According to HSE06 on r²SCAN geometries, an O atom (bonded to 1 In, 1 Ga and 1 Zn; 3.17 Å from the defect) at an O vacancy (charge +2; the missing O was bonded to 1 In and 2 Ga; nearest metals In at 2.5 Å, Ga at 2.6 Å, Ga at 2.8 Å, Zn at 3.3 Å and Zn at 3.3 Å) in low-density amorphous structure of InGaZnO₄ at 4.75 grams per cubic centimetre (remark: such values missed their lab check; a learned potential made the glass) has a ¹⁷O quadrupole coupling constant (C_Q) of 5.90 MHz. At the HSE06 on r²SCAN geometries level, an O atom (bonded to 3 In at 2.08 to 2.10 Å) in amorphous indium-gallium oxide (3:1 In:Ga) (pristine structure from quench run 4) (remark: such values missed their lab check; a learned potential made the glass) shows a ¹⁷O quadrupole coupling constant (C_Q) of 6.38 MHz. According to HSE06 on r²SCAN geometries, an O atom (bonded to 4 In; 3.26 Å from the defect) at an O vacancy holding one H (charge +1; as H on metal; the missing O was bonded to 2 In, 1 Ga and 1 Zn; nearest metals Ga at 2.0 Å, In at 2.3 Å, In at 2.5 Å, Zn at 2.5 Å and In at 3.4 Å) in amorphous In-Ga-Zn-O (In:Ga:Zn = 5:1:3) (remark: such values missed their lab check; a learned potential made the glass; the sign means little, as η is near 1) has a ¹⁷O quadrupole coupling constant (C_Q) of -1.73 MHz. According to HSE06 on r²SCAN geometries, an O atom (bonded to 2 Ga and 2 Zn; 3.39 Å from the defect) at an O vacancy (charge 0; the missing O was bonded to 3 Ga; nearest metals Ga at 1.6 Å, Ga at 1.7 Å, Ga at 2.4 Å, Ga at 2.8 Å and Zn at 3.1 Å) in amorphous gallium-zinc oxide (2:1 Ga:Zn) (remark: such values missed their lab check; a learned potential made the glass; includes a lasting rearrangement of the glass) has a ¹⁷O quadrupole coupling constant (C_Q) of -3.61 MHz. According to HSE06 on r²SCAN geometries, an O atom (bonded to 2 In and 2 Ga; 3.51 Å from the defect) at interstitial H (charge -1; as H on metal; nearest metals Ga at 1.7 Å, In at 2.0 Å, Ga at 3.1 Å, Ga at 3.2 Å and Ga at 3.2 Å) in amorphous In-Ga oxide (In:Ga = 1:5) (remark: such values missed their lab check; a learned potential made the glass; usually not the lowest form at this charge; includes a lasting rearrangement of the glass; the sign means little, as η is near 1) has a ¹⁷O quadrupole coupling constant (C_Q) of 2.64 MHz. At the LAK on r²SCAN geometries level, an O atom (bonded to 3 Ga; 3.44 Å from the defect) at interstitial H (charge +1; as a hydroxyl; nearest metals Ga at 2.5 Å, Ga at 2.5 Å, Zn at 2.6 Å, Zn at 2.9 Å and Ga at 3.1 Å) in amorphous gallium-zinc oxide (5:1 Ga:Zn) (remark: such values missed their lab check; a learned potential made the glass) shows a ¹⁷O quadrupole coupling constant (C_Q) of 5.53 MHz. At the DFT (r2SCAN) level, an O atom (bonded to 2 In and 2 Zn; 2.82 Å from the defect) at interstitial H (charge -1; as H on metal; nearest metals Zn at 1.7 Å, Zn at 1.7 Å, Zn at 1.8 Å, Zn at 2.8 Å and In at 3.2 Å) in amorphous indium-zinc oxide (1:2 In:Zn) (remark: such values missed their lab check; a learned potential made the glass; it may ionize in a larger cell; usually not the lowest form at this charge) shows a ¹⁷O quadrupole coupling constant (C_Q) of 1.77 MHz and an EFG asymmetry parameter η of 0.34. According to HSE06 on r²SCAN geometries, an O atom (bonded to 3 In and 1 Zn; 3.23 Å from the defect) at an O vacancy holding one H (charge +1; as H on metal; the missing O was bonded to 1 In and 2 Ga; nearest metals In at 1.9 Å, Ga at 2.4 Å, Ga at 2.7 Å, Zn at 3.2 Å and Zn at 3.3 Å) in amorphous In-Ga-Zn-O (In:Ga:Zn = 2:1:1) (remark: such values missed their lab check; a learned potential made the glass) has a ¹⁷O quadrupole coupling constant (C_Q) of 1.46 MHz. At the r²SCAN with semicore states level, an O atom (bonded to 4 In at 2.08 to 2.24 Å) in amorphous In-Ga-Zn-O (In:Ga:Zn = 10:1:1) (pristine structure from quench run 4) (remark: such values missed their lab check; a learned potential made the glass) shows a ¹⁷O quadrupole coupling constant (C_Q) of -3.31 MHz. According to LAK on r²SCAN geometries, an O atom (bonded to 1 In, 1 Ga and 1 Zn at 1.87 to 2.12 Å) in amorphous In-Ga-Zn oxide (In:Ga:Zn = 4:1:1) (defect-free, quenched sample 1) (remark: such values missed their lab check; a learned potential made the glass) has a ¹⁷O quadrupole coupling constant (C_Q) of 3.86 MHz. At the DFT (r2SCAN) level, an O atom (bonded to 2 Ga and 1 Zn at 1.81 to 2.03 Å) in amorphous In-Ga-Zn-O (In:Ga:Zn = 1:1:2) (pristine structure from quench run 1) (remark: such values missed their lab check; a learned potential made the glass) shows a ¹⁷O quadrupole coupling constant (C_Q) of 5.45 MHz and an EFG asymmetry parameter η of 0.84. According to DFT (r2SCAN), an O atom (bonded to 1 In and 2 Zn; 3.45 Å from the defect) at an O vacancy holding one H (charge +1; as H on metal; the missing O was bonded to 1 In and 2 Zn; nearest metals In at 1.8 Å, Zn at 2.1 Å, Zn at 2.7 Å, In at 3.6 Å and In at 3.6 Å) in amorphous In-Zn oxide (In:Zn = 5:1) (remark: such values missed their lab check; a learned potential made the glass) has a ¹⁷O quadrupole coupling constant (C_Q) of 5.48 MHz and an EFG asymmetry parameter η of 0.11.